{"formula": "YBa2S3", "sg": "No. 164", "xc": "r²SCAN+rVV10", "ε2 at 3 eV excluding the intraband (Drude) term": 0.15, "ε2 at 5 eV excluding the intraband (Drude) term": 3.1}
{"formula": "Zn2NaCs3F9", "sg": "No. 164", "xc": "HSE06 hybrid DFT", "theoretical band gap in one spin channel [eV]": 7.97}
{"formula": "CsBaCrF6", "sg": "Imma", "xc": "r²SCAN+U", "saturation magnetisation μ_0M_s [T]": 0.21}
{"formula": "MgFe6Ge6", "sg": "P6/mmm", "xc": "r2SCAN meta-GGA", "remark": "metallic, and in good metals electrons carry most of the heat", "Pugh ratio (K/G)": 1.71, "speed of longitudinal sound waves [km/s]": 5.55, "transverse acoustic velocity [km/s]": 3.18, "average speed of sound [km/s]": 3.54, "characteristic Debye temperature Θ [K]": 438, "κph,min [W/m-K]": 1.2}